Computed values

Formula	Case	Method	Remark	Result
atomic N adsorbed on hydroxylated β-Ga2O3(010), with 5.8 terminal OH and 5.8 bridging OH per nm²	coverage 0.73 per nm², reacted: NOH (with OH from the surface, on Ga)	r²SCAN+rVV10	not checked against measurements; other products may be lower	reactive adsorption energy relative to the gas-phase molecule (negative = exothermic) -1.70 eV
a-In–Ga–Zn–O with cation ratio In:Ga:Zn = 1:3:6	Ga atom (bonded to 4 O; 3.07 Å from the defect) at an O vacancy (charge +2; the missing O was bonded to 1 In, 2 Ga and 1 Zn; nearest metals Zn at 2.3 Å, In at 2.6 Å, Ga at 2.8 Å, Ga at 2.9 Å and Ga at 3.1 Å)	r²SCAN	not checked against measurements; a learned potential made the glass; without the cell's charged background, about 0.2 eV higher per unit of positive charge; with the core hole its sign may differ	initial-state Ga 1s core-level shift (CLS) from the mean Ga binding energy in the defect-free film 0.03 eV; Ga 1s binding energy shift in the initial-state approximation, relative to the same atom without the defect -0.17 eV
the gas-phase reaction AlF3(thf) → AlF3 + THF	thf: tetrahydrofuran	r²SCAN-D4//PBE0-D3(BJ)	this method missed its lab check	reaction enthalpy for bond cleavage at 298 K 163.4 kJ/mol
monoclinic ZrO$_2$($\bar{1}$11), hydroxylated (4.5 bridging OH per nm²)	bis(ethylcyclopentadienyl)ruthenium adsorbed on a full inhibitor layer of acetylacetone (enol) (bound by Hacac + OH* → C5H7O2* + H2O; 3.0 per nm²), 1.33 nm² cell	optB88-vdW//r²SCAN+rVV10	not checked against measurements	energy change on adsorption of the intact molecule (negative if bound) -0.88 eV
wz-AlN:Mg,Hf with 8.33% Mg and 8.33% Hf as percentages of all cation sites	(0001) film at -1% biaxial strain, one quasi-random Al40Mg4Hf4N48 cell, single domain	r²SCAN+rVV10	not checked against measurements	C$_{11}$ 373 GPa; C$_{12}$ 154 GPa; C$_{13}$ 118 GPa; C$_{33}$ 332 GPa; C$_{44}$ 105 GPa
free-standing (001) slab of monoclinic (P21/c) Hf$_{0.5}$Zr$_{0.5}$O$_2$ with 6 cation layers	Hf and Zr in alternate planes, with 1 × (O replaced by NH) on each face per 27 Å² cell	r²SCAN+rVV10	not checked against measurements; sensitive to the arrangement of H; the k-mesh can miss a band edge	electron affinity from the bulk band edge for the surface with the higher vacuum level 2.42 eV; E$_{ea}$ relative to the bulk conduction-band edge (face with the lower vacuum energy) 2.30 eV
pristine ruthenium (0001) substrate	Br atom (bonded to 3 Ru of the surface) of adsorbed atomic Br, coverage 0.99 per nm²	RPBE ΔSCF on r²SCAN+rVV10 geometries	not checked against measurements	Br 3d5/2 binding energy plus the adsorbate-free surface's work function minus the 3d5/2 binding energy of Br bonded to H in gaseous HBr -3.09 eV
isolated neutral Ti–Hg atom pair	lowest electronic state found, classical scattering by the repulsive part of the potential, by centre-of-mass energy	scalar-relativistic MP2	not checked against measurements	cross section for momentum transfer at an energy of 100 eV 4.60 Å²